Crystal	Space group	Case	Functional	Atomic volume [Å³ per atom]
Ta2MnPt9	P4/mmm	-	HISS	15.3
Zr3Rh2PdAlIn2	Amm2	+1% biaxial strain in the (001) plane	r2SCAN meta-GGA	18.7